{"formula": "Ca₂CN₂F₂", "sg": "P3̄m1, trigonal", "xc": "DFT-PBEsol", "calculated bandgap [eV]": 4.08}
{"formula": "GaYGe₂", "sg": "P4/mmm, tetragonal", "xc": "DFT-r2SCAN", "crystal density [g/cm3]": 6.425, "nearest-neighbor distance averaged over all atoms [Å]": 3.018, "lattice parameter a [Å]": 4.312, "lattice constant c [Å]": 4.224, "average Ge-site bond length (12 nearest neighbors) [Å]": 3.028}
{"formula": "1T-ZrTe2", "sg": "P-3m1", "case": "+1% uniaxial strain along [11-20]", "xc": "HSEsol", "calculated bandgap [eV]": 0.00}
{"formula": "SnCd₄S₅", "sg": "I4/mmm, tetragonal", "case": "pressurized to 2 GPa", "xc": "DFT-PBEsol", "volume [Å³ per atom]": 19.9}